Computed values

* Ti$_{4}$ScN$_{5}$ (space group C2/m), neutral nitrogen vacancy: r2SCAN meta-GGA change of the net moment by a vacancy 0.00 μB
* ZrAsSe (space group Immm), neutral selenium vacancy: r2SCAN meta-GGA change of the net moment by a vacancy 0.00 μB